Simulation summary

Q: What does PBE0-D3(BJ)//ωB97X-D3(BJ) give for the gas-phase dissociative ionization e⁻ + PtBr2(CO) → PtBr(CO) + Br⁺ + 2 e⁻ (remark: not checked against measurements; includes a large, rough spin-orbit shift)?
A: The thermochemical threshold energy at 0 K is 13.96 eV.

Q: What does r2SCAN+rVV10 give for the reaction O-TaCl4* + H2O → O-TaCl3(OH)* + HCl (co-reactant's ligand exchange; following O-H* + TaCl5 → O-TaCl4* + HCl; the grafted Ta is bonded to one O and one OH of the surface) on α-cristobalite SiO2(101) with 4.9 single silanols per nm² (1.63 nm² cell)?
A: The lower bound on the transition state's imaginary frequency is 46 cm-1.

Task: estimate the PBEsol result for indium-doped wurtzite AlN (16.7% of cation sites) ((0001) film, -1% biaxial strain, one Al40In8N48 SQS, lowest-barrier unconstrained switching path found, 48 f.u.) (remark: not checked against measurements).
Answer: switching barrier 98.9 meV per formula unit

Task: estimate the rev-vdW-DF2//r2SCAN+rVV10 result for NH3 on Si(100)-(2×1) with each dimer atom capped by a single H (not dissociated, surface concentration 0.85E14 cm-2) (remark: not checked against measurements).
Answer: adsorption energy (negative if bound) -0.24 eV

Task: estimate the PBEsol on r2SCAN geometries result for Ni migration by the vacancy mechanism in Al3Sc (Pm-3m) (on Al's site, paired with a vacancy of Al, rich limits set by the pure elements or spontaneous vacancies, ignoring other compounds) (remark: the same calculation in r2SCAN missed its lab check; diffusion in real samples may be far faster).
Answer: activation energy of diffusion with equilibrium vacancies (Al-rich) 2.92 eV and activation energy of diffusion with equilibrium vacancies (Sc-rich) 2.29 eV

Task: estimate the PBEsol ΔSCF on r2SCAN+rVV10 geometries result for a Si atom (in SiH3; bonded to 3 H, and to 3 Cu of the surface) of the adsorbed product of the step SiH4 → SiH3* + H* on clean Cu(111) (1.14 nm⁻² coverage) (remark: its lab check passed, but had no case like this; the product may have lower forms).
Answer: core-level Si 2p3/2 binding energy (from the Fermi level, calibrated to one measured line) 99.65 eV

Task: estimate the LAK ΔSCF on r2SCAN geometries result for an O atom (neighbours Ga at 1.80 Å (which has 4 O), Zn at 1.93 Å (4 O), Zn at 1.99 Å (4 O); 3.05 Å from the defect) at interstitial H (charge -1; as H on metal; nearest metals Ga at 1.6 Å, Zn at 2.0 Å, Zn at 2.1 Å, Zn at 3.2 Å and Zn at 3.3 Å) in amorphous In-Ga-Zn oxide (In:Ga:Zn = 1:3:6) (remark: not checked against measurements; a learned potential made the glass; usually not the lowest form at this charge; without the cell's charged background, about 0.2 eV higher per unit of positive charge).
Answer: core-level O 1s binding-energy shift (relative to its element's mean in the defect-free film) -0.45 eV

Q: What does ωB97M-V without VV10//ωB97X-D3(BJ) give for gaseous Ga(OH2) (name: aquagallium)?
A: The dipole moment is 3.32 D.